| compound | system | functional | remark | result |
|---|---|---|---|---|
| cyclo[CCCH2CH2CCHCH2CH2]* → cyclo[CCCH2CH2CCCH2CH2]* + H* on Ir(211) | - | rev-vdW-DF2 | a much lower path may exist | carbon-hydrogen distance in the activated complex (bond being broken) 1.42 Å; abs(ν_imag) at the TS, rigid slab 608 cm⁻¹; net adsorbate charge at the transition state from Bader analysis -0.41 e; ZPE difference between transition state and initial state -0.17 eV |
| reaction Mo(N(CH3)2)4* + O* → Mo(CH3NCH2)(N(CH3)2)3* + OH* on Mo(111) | - | rev-vdW-DF2 | - | carbon-hydrogen distance in the activated complex (bond being broken) 1.41 Å; H-O bond length in the transition state (forming bond) 1.25 Å; abs(ν_imag) at the TS, rigid slab 1330 cm⁻¹; net adsorbate charge at the transition state from Bader analysis -1.92 e; ZPE difference between transition state and initial state -0.20 eV |
| cyclo[C(CH2CH3)CH2CH2CH2CH]* → cyclo[C(CH2CH3)CH2CH2CHCH]* + H* on Ru(0001) | - | rev-vdW-DF2 | - | carbon-hydrogen distance in the activated complex (bond being broken) 1.49 Å; abs(ν_imag) at the TS, rigid slab 847 cm⁻¹; net adsorbate charge at the transition state from Bader analysis -0.33 e; ZPE difference between transition state and initial state -0.15 eV |
| the reaction CH2CHCHC* → CHCHCHC* + H* on Al/Rh-terminated RhAl(110) | - | rev-vdW-DF2 | - | carbon-hydrogen distance in the activated complex (bond being broken) 1.57 Å; abs(ν_imag) at the TS, rigid slab 693 cm⁻¹; net adsorbate charge at the transition state from Bader analysis -1.36 e; ZPE difference between transition state and initial state -0.19 eV |
| dissociation of adsorbed HCOO into adsorbed CO2 and H on Cu(111) | - | rev-vdW-DF2 | - | carbon-hydrogen distance in the activated complex (bond being broken) 1.47 Å; abs(ν_imag) at the TS, rigid slab 527 cm⁻¹; net adsorbate charge at the transition state from Bader analysis -0.52 e; ZPE difference between transition state and initial state -0.18 eV |
| splitting of adsorbed CH3C(CH2)(CH3)N into adsorbed CH3C(CH)(CH3)N and one hydrogen adatom on the silicon-terminated (10-11) plane of hexagonal MoSi2 | - | rev-vdW-DF2 | - | carbon-hydrogen distance in the activated complex (bond being broken) 1.74 Å; abs(ν_imag) at the TS, rigid slab 834 cm⁻¹; net adsorbate charge at the transition state from Bader analysis -2.18 e; ZPE difference between transition state and initial state -0.17 eV |
| reaction Ni(tmeda)* → Ni(CH3N(CH3)CH2CHN(CH3)CH3)* + H* on Si-terminated NiSi2(111) | tmeda: tetramethylethylenediamine | rev-vdW-DF2 | - | carbon-hydrogen distance in the activated complex (bond being broken) 2.09 Å; abs(ν_imag) at the TS, rigid slab 156 cm⁻¹; net adsorbate charge at the transition state from Bader analysis -0.24 e; ZPE difference between transition state and initial state -0.22 eV |
| reaction CH3C(CH3)N* + O* → CH3C(CH2)N* + OH* on the Co(0001) surface | - | rev-vdW-DF2 | - | carbon-hydrogen distance in the activated complex (bond being broken) 1.50 Å; H-O bond length in the transition state (forming bond) 1.16 Å; abs(ν_imag) at the TS, rigid slab 1177 cm⁻¹; net adsorbate charge at the transition state from Bader analysis -1.33 e; ZPE difference between transition state and initial state -0.14 eV |
| reaction Ni(iPr-amd)2* → Ni(CH3CH(CH3)NC(CH2)NCH(CH3)CH3)(iPr-amd)* + H* on Ni/Si-terminated NiSi(111) precovered with 2.6 H per nm² | 1.54 nm² cell, iPr-amd: N,N'-diisopropylacetamidinate | rev-vdW-DF2 | the layer rearranges into a higher form than its reference, and a lower one may exist | carbon-hydrogen distance in the activated complex (bond being broken) 1.85 Å; abs(ν_imag) at the TS, rigid slab 66 cm⁻¹; net adsorbate charge at the transition state from Bader analysis -2.17 e; ZPE difference between transition state and initial state -0.16 eV |
| surface decomposition of CH4* to CH3* + H* on the Al termination of Al3Ti(110) | - | rev-vdW-DF2 | - | carbon-hydrogen distance in the activated complex (bond being broken) 1.58 Å; abs(ν_imag) at the TS, rigid slab 1294 cm⁻¹; net adsorbate charge at the transition state from Bader analysis -0.91 e; ZPE difference between transition state and initial state -0.16 eV |
| the reaction CH2CH* → CH2C* + H* on Al-terminated θ-CuAl2(001) | - | rev-vdW-DF2 | - | carbon-hydrogen distance in the activated complex (bond being broken) 1.71 Å; abs(ν_imag) at the TS, rigid slab 864 cm⁻¹; net adsorbate charge at the transition state from Bader analysis -2.26 e; ZPE difference between transition state and initial state -0.17 eV |
| dissociation of adsorbed CHCH2CHC into adsorbed CCH2CHC and H on Rh(211) | - | rev-vdW-DF2 | - | carbon-hydrogen distance in the activated complex (bond being broken) 1.56 Å; abs(ν_imag) at the TS, rigid slab 735 cm⁻¹; net adsorbate charge at the transition state from Bader analysis -0.53 e; ZPE difference between transition state and initial state -0.13 eV |
| surface decomposition of CH3CH2CH2* to CH3CH2CH* + H* on the Al termination of RuAl(100) | - | rev-vdW-DF2 | - | carbon-hydrogen distance in the activated complex (bond being broken) 1.55 Å; abs(ν_imag) at the TS, rigid slab 1253 cm⁻¹; net adsorbate charge at the transition state from Bader analysis -1.25 e; ZPE difference between transition state and initial state -0.19 eV |
| surface decomposition of C2H5* to C2H4* + H* on the Si termination of NbSi2(10-12) | - | rev-vdW-DF2 | the barrier may be too low, as DFT didn't follow the whole path | carbon-hydrogen distance in the activated complex (bond being broken) 1.78 Å; abs(ν_imag) at the TS, rigid slab 676 cm⁻¹; net adsorbate charge at the transition state from Bader analysis -1.07 e; ZPE difference between transition state and initial state -0.18 eV |
| reaction Ru(C6H6)(chd)* → Ru(cyclo[CH2CHCHCHCHCH])(C6H6)* + H* on Ru/Si-terminated CsCl-type RuSi(110) | chd: 1,3-cyclohexadiene | rev-vdW-DF2 | - | carbon-hydrogen distance in the activated complex (bond being broken) 1.69 Å; abs(ν_imag) at the TS, rigid slab 519 cm⁻¹; net adsorbate charge at the transition state from Bader analysis 0.42 e; ZPE difference between transition state and initial state -0.10 eV |
| reaction Ni(EtCp)* → Ni(cyclo[C(CHCH3)CHCHCHCH])* + H* on Ni-terminated δ-Ni2Si(100) (axes b < a < c) | - | rev-vdW-DF2 | the barrier may be too low, as DFT didn't follow the whole path | carbon-hydrogen distance in the activated complex (bond being broken) 1.55 Å; abs(ν_imag) at the TS, rigid slab 861 cm⁻¹; net adsorbate charge at the transition state from Bader analysis -0.25 e; ZPE difference between transition state and initial state -0.11 eV |
| the reaction Rh(C2H4)2(Cp)* → Rh(cyclo[CCHCHCHCH])(C2H4)2* + H* on Si-terminated MnP-type RhSi(011) (axes b < a < c) | - | rev-vdW-DF2 | - | carbon-hydrogen distance in the activated complex (bond being broken) 1.51 Å; abs(ν_imag) at the TS, rigid slab 678 cm⁻¹; net adsorbate charge at the transition state from Bader analysis -0.14 e; ZPE difference between transition state and initial state -0.20 eV |
| reaction CH3C* + O* → CH2C* + OH* on the W(110) surface | - | rev-vdW-DF2 | - | carbon-hydrogen distance in the activated complex (bond being broken) 1.56 Å; H-O bond length in the transition state (forming bond) 1.22 Å; abs(ν_imag) at the TS, rigid slab 1338 cm⁻¹; net adsorbate charge at the transition state from Bader analysis -1.83 e; ZPE difference between transition state and initial state -0.14 eV |
| the reaction CH3C* → CH2C* + H* on Al/Ni-terminated NiAl(110) | - | rev-vdW-DF2 | - | carbon-hydrogen distance in the activated complex (bond being broken) 1.64 Å; abs(ν_imag) at the TS, rigid slab 919 cm⁻¹; net adsorbate charge at the transition state from Bader analysis -1.37 e; ZPE difference between transition state and initial state -0.14 eV |
| the reaction CH2CH* → C2H2* + H* on Al/Sc-terminated Al3Sc(111) | - | rev-vdW-DF2 | - | carbon-hydrogen distance in the activated complex (bond being broken) 1.44 Å; abs(ν_imag) at the TS, rigid slab 846 cm⁻¹; net adsorbate charge at the transition state from Bader analysis -1.93 e; ZPE difference between transition state and initial state -0.12 eV |
| reaction CH2* + O* → CH* + OH* on the Ni(111) surface | - | rev-vdW-DF2 | - | carbon-hydrogen distance in the activated complex (bond being broken) 1.42 Å; H-O bond length in the transition state (forming bond) 1.33 Å; abs(ν_imag) at the TS, rigid slab 1570 cm⁻¹; net adsorbate charge at the transition state from Bader analysis -1.08 e; ZPE difference between transition state and initial state -0.12 eV |
| the reaction CH3CHC* → CH2CHC* + H* on Al-terminated γ-TiAl(110) | - | rev-vdW-DF2 | - | carbon-hydrogen distance in the activated complex (bond being broken) 1.79 Å; abs(ν_imag) at the TS, rigid slab 692 cm⁻¹; net adsorbate charge at the transition state from Bader analysis -2.33 e; ZPE difference between transition state and initial state -0.16 eV |